With OFR2, we obtain for monoclinic Ag2MgGeSeTe3 [Cm] (remark: doubtful: it includes the strain energy of another functional's geometry) a formation energy of -0.30 eV per atom.
Calculations on monoclinic MgZnCd2STe3 [Pm] with HSE06 yield a formation energy of -0.75 eV per atom.
Calculations on rhombohedral GeAs2Te4 [R-3m] (-3.6% strain along the [1-100] axis, no transverse cell relaxation) with r²SCAN+rVV10 (remark: doubtful: the gap is so narrow that the bands may be crossed or inverted) yield a theoretical E_g (direct) of 0.226 eV.
Calculations on B2Al4P5As [P3m1] (+1.5% biaxial strain in the (0001) plane, other dimensions held) with CHGNet 0.3.0 (machine-learned potential) yield an E(ε) − E(0) of 3.245 meV atom⁻¹ and an average of the two in-plane principal stresses (tension taken as positive) of 1.940 GPa.
With r²SCAN+rVV10, we obtain for cubic VNi2Ga [Fm-3m] a mean density of states in a window of roughly ±0.2 eV centred on E_F of 0.771 states/eV per atom and a mean carrier speed at the Fermi energy of 2.645 10⁵ m/s.
Calculations on rhombohedral Sr2Rh3Mg [R-3m] with r2SCAN (remark: doubtful: the average over energy may be far from the value at the Fermi level itself, and can even change the other way) yield a mean density of states in a window of roughly ±0.4 eV centred on E_F of 0.828 states/eV per atom.
Calculations on orthorhombic CaMgSeS [Amm2] (-3.6% strain along the [010] axis, no transverse cell relaxation) with r2SCAN yield a lowest q = 0 optical phonon frequency ν_opt (minus sign if imaginary) of -119.4 cm⁻¹.
With mBJ, we obtain for rhombohedral ZnInPS [R3m] a hole effective mass m_h* harmonically averaged over directions of 0.342 m₀.
Calculations on monoclinic In2Al2N3P [Cm] (ε_[001] = +1.5%, uniaxial) with LDA yield an atomic volume of 14.8 Å³ per atom.
Calculations on hexagonal BaZnSi [P6_3/mmc] with HSE06 (remark: without LO-TO splitting) yield a highest phonon wavenumber at q = 0 (without LO–TO splitting) of 260 cm⁻¹.
With rev-vdW-DF2, we obtain for hexagonal Ta3WN4 [P-6m2] a formation energy of -1.06 eV per atom.
With HSE06+D3(BJ), we obtain for HfTiSe2Te2 [P-3m1] (+1.5% uniaxial strain along [11-20]) a theoretical energy band gap of 0.00 eV.
With r2SCAN, we obtain for hexagonal Nb6CN5 [P-6m2] a formation energy of -1.17 eV per atom.
Calculations on cubic Ti2CoIn [F-43m] with SevenNet-l3i5 (machine-learned potential) (remark: without LO-TO splitting) yield a highest phonon wavenumber at q = 0 (without LO–TO splitting) of 249 cm⁻¹.
With LDA, we obtain for cubic ScFe2In [Fm-3m] (remark: doubtful) a polycrystalline P-wave velocity of 5.508 km s⁻¹, a v_t (polycrystal) of 2.829 km s⁻¹ and a θ_D from the mean sound velocity of 390.6 K.
Calculations on monoclinic Cu2CdPbSTe3 [Cm] with BEEF-vdW yield an atomic volume of 30.4 Å³ per atom.